Computed values

Task: estimate the DFT (r2SCAN) result for Ca4Al6O12(SO4) (I-4).
Answer: elastic stiffness C11 109 GPa, elastic stiffness C12 57.8 GPa, elastic stiffness C13 62.8 GPa, elastic stiffness C33 109 GPa, elastic stiffness C44 43.1 GPa and elastic stiffness C66 43.4 GPa